First-principles data

## diamond cubic Si in Fd-3m, interstitial Mn, charge 0, spin 3/2, about C3v symmetry
PBEsol on HSE06 geometries results
total spin population on the Mn atoms: 2.73 electrons
total spin population on the Si atoms: 0.27 electrons

## HfF⁻ formation by electron attachment to gas-phase HfHF with loss of a neutral hydrogen atom
B2GP-PLYP-D3(BJ)//ωB97X-D3(BJ) results
remark: not checked against measurements
thermochemical threshold E_th(0 K): 2.50 eV

## non-crystalline Ga-Zn oxide of metal composition Ga:Zn = 1:1, O atom (neighbours Ga at 1.84 Å (which has 4 O), Ga at 1.87 Å (3 O), Zn at 2.03 Å (4 O); 3.14 Å from the defect) at an O vacancy holding one H (charge 0; as H on metal; the missing O was bonded to 2 Ga and 1 Zn; nearest metals Ga at 1.9 Å, Ga at 1.9 Å, Zn at 2.0 Å, Ga at 3.6 Å and Ga at 3.6 Å)
HSE06 on r2SCAN geometries results
remark: not checked against measurements; a learned potential made the glass; it may ionize in a larger cell; this form is never the stable one in HSE06
isotropic hyperfine interaction constant of the ¹⁷O nucleus: -103 MHz
principal value of A(¹⁷O) with the smallest magnitude: -89.0 MHz
oxygen-17 principal hyperfine parameter A of intermediate magnitude: -91.0 MHz
largest-magnitude principal value of the ¹⁷O hyperfine tensor: -129 MHz

## cyclo[C(CH₂CH₃)CH₂CH₂CH₂CHCH]* → cyclo[C(CH₂CH₃)CH₂CH₂CHCHCH]* + H* on Mo(111)
harmonic transition-state theory on r2SCAN+rVV10//rev-vdW-DF2 results
remark: the same calculation in rev-vdW-DF2 missed its lab check on barriers
log10(k_1/s⁻¹), forward step, T = 200 °C: 11.5
log10(k_1/s⁻¹), forward step, T = 300 °C: 11.7
log10(k_1/s⁻¹), forward step, T = 400 °C: 11.9
log10 of the backward rate constant in site⁻¹ s⁻¹ at 300 °C and unit coverages: 5.8

## Ge(100)-(2×1), with one Cl on each dimer atom, etch step (*Ge)2GeCl2 → the surface without it + GeCl2(g) (GeCl2 leaving; once the site has reacted with 1 HCl), 1.28 nm² cell
transition-state theory on HSE06-D3(BJ)//r2SCAN+rVV10 with a ωB97M-V cluster correction results
remark: r2SCAN+rVV10 missed its lab check on barriers; a lower path may exist; includes the strain of a crowded layer; the products lie above the transition state
log10 of the first-order rate constant k (s⁻¹) for crossing the barrier at 25 °C: -13.2
log10 of the first-order rate constant k (s⁻¹) for crossing the barrier at 250 °C: -1.3
log10 of the first-order rate constant k (s⁻¹) for crossing the barrier at 600 °C: 5.1

## SiH3SiH2 adsorbed on Si-terminated Mo5Si3(110)
rev-vdW-DF2 results
Bader charge on the adsorbate (net): -0.21 e
ΔΦ upon adsorption (1 adsorbate per 1.01 nm²): -0.06 eV
highest-frequency harmonic mode of the adsorbate: 2144 cm⁻¹

## amorphous InGaZnO₄ with a low mass density of 4.75 g cm⁻³, O atom (bonded to 2 In and 1 Ga at 1.82 to 2.11 Å) (the lower in coupling of 2 such), undefected host, quenched structure no. 5
r2SCAN with semicore states results
remark: such values missed their lab check; a learned potential made the glass
oxygen-17 quadrupolar coupling C_Q: 3.84 MHz

## an extra Ru atom in amorphous GeSe2, charge +3, Fermi level at mid-gap, mean over cells' lowest sites
r2SCAN+rVV10 on r2SCAN geometries results
remark: not checked against measurements; a learned potential made the glass; the guest binds to a flaw of the glass in some cells; charge or spin leaves the guest in some cells
dissolution energy relative to bulk Ru: 2.24 eV
solution energy relative to an isolated Ru atom: -4.43 eV

## HfAl₂O₅ in the amorphous state, reaction Al-O + NH3 → Al-NH2 + H-O of one molecule with one Al-O bond, attack on Al bonded to 5 O, cleaving one typical 1.85 Å bond to O that links 3 Al, at 100° and 131° to that bond
rev-vdW-DF2 on r2SCAN+rVV10 geometries results
remark: barely checked against measurements; a learned potential made the glass; other bonds change too; probably about 0.2 eV too low, to judge by coupled cluster on molecules; the search is unsure in glasses with a metal; includes the molecule's move from another atom, where it may react more easily
activation energy relative to the molecule's lowest-energy state next to the bond: 1.95 eV

## 4H-silicon carbide, Os_Si, quasi-cubic (k) Si site, total magnetic moment 1 μB for q = +1 and 0 μB for q = 0, metastable configuration for q = 0
r²SCAN results
remark: such barriers missed their lab check, and real ones can be far lower
Marcus hole-capture barrier, q = 0: 0.40 eV

## removal of CF₃ from gaseous CF₃CHFCHF₂ to leave CHF₂CHF, parent molecule: 1,1,1,2,3,3-hexafluoropropane
B2GP-PLYP-D3(BJ)//ωB97X-D3(BJ) results
remark: not checked against measurements
bond cleavage energy at 0 K: 3.90 eV

## gas-phase reaction CH3C(CH2)NCH2 → CH2CNCH2 + CH3
a collision-limit estimate on ωB97M-V//PBE0-D3(BJ) with Lindemann falloff results
remark: not checked against measurements
log10 of the upper-bound rate coefficient in s⁻¹ (300 °C, 100 Pa N₂ buffer gas): -14.3